Computed values

tetragonal NbPd (space group P4/nmm, tetragonal) by SCAN → E_form -0.34 eV atom⁻¹
orthorhombic lithium ozonide (LiO₃) (space group Imm2, orthorhombic), +2.4% shear strain between [010] and [100] by vdW-DF-cx → D(E) averaged from about 0.2 eV below to about 0.2 eV above EF 0.200 states/eV per atom, average vF 3.369 10⁵ m/s, elastic strain energy 0.525 meV atom⁻¹, shear stress component 0.735 GPa
tetragonal LaW₂SiGeC (space group P4mm, tetragonal) by PET-OMat-S (machine-learned potential) → E_form -0.35 eV atom⁻¹
tetragonal Fe₃N₂ (space group I4/mmm, tetragonal), spins alternating (110) planes by vdW-DF → magnetic moment 0.00 Bohr magnetons per atom
tetragonal Pb₂RuTaO₆ (space group P4/mmm, tetragonal), at 5 GPa by r2SCAN → dilatation ΔV/V -2.413 %
orthorhombic TaNi₂B₄ (space group Immm, orthorhombic), at 1.5 GPa by HSE06 → mean atomic volume 8.5 Å^3/atom
trigonal Nb₂CN (space group P3̄m1, trigonal), -0.75% biaxial strain in the (10-10) plane by PBEsol → D(E) averaged from about 0.4 eV below to about 0.4 eV above EF 0.392 states/eV per atom, elastic strain energy 2.598 meV atom⁻¹, half-trace of the in-plane stress tensor (compression negative) -5.059 GPa
tetragonal HfNi₄Zn₂Ge (space group P4/mmm, tetragonal) by vdW-DF2 → E_form -0.22 eV atom⁻¹
trigonal AlSiO₃ (space group P3̄1m, trigonal), +1.5% biaxial strain in the (0001) plane by GW (G₀W₀@r2SCAN) → calculated E_gap 7.97 eV
monoclinic Ag₃LaGa₂O₆ (space group C2/m, monoclinic), +2% uniaxial strain along [100] by HSE06 → mean atomic volume 14.2 Å^3/atom
Ru2NiAl4 (space group R-3m) by MACE-MPA-0 (machine-learned potential) → min. optical phonon freq. at Γ (imag. as negative) 98.72 1/cm
tetragonal FePd₄Ni₄ (space group I4/mmm, tetragonal), -1.5% biaxial strain in the (110) plane by PET-OMat-S (machine-learned potential) → mean atomic volume 12.9 Å^3/atom
cubic UPt₄Au (space group F4̄3m, cubic) by PBEsol → mean atomic volume 17.2 Å^3/atom
orthorhombic tungsten semicarbide (W₂C) (space group Pnma, orthorhombic) by AM05 (remark: doubtful: it includes the strain energy of another functional's geometry) → E_form -0.06 eV atom⁻¹; vs experiment: W2C (phase not stated): formation enthalpy = -6.3 kcal/mol, or -0.0911 eV/atom (298 K, combustion calorimetry)
rhombohedral KTlCa₂Br₆ (space group R3, rhombohedral) by PET-OMAD-S (machine-learned potential) → Hill-averaged shear modulus GH 7.37 GPa, VRH Young's modulus 19.84 GPa, C11 34.29 GPa, C12 20.58 GPa, C13 16.29 GPa, C33 23.81 GPa
orthorhombic CrRh (space group Pmma, orthorhombic) by WC → D(E) averaged from about 0.2 eV below to about 0.2 eV above EF 1.016 states/eV per atom, average vF 3.461 10⁵ m/s